DFT results

[DFT-PBEsol] w-AlN:B with B at 8.33% of cation sites, stress-free, one quasi-random Al44B4N48 cell, uniform polarization reversal through the layered hexagonal structure (remark: the same calculation in r2SCAN+rVV10 missed its lab check; real films switch at far lower fields): forward-switching intrinsic Ec, from the steepest gradient of the energy–polarization path = 29.8 MV/cm, Ec,int from the path's maximum slope, backward direction = 29.8 MV/cm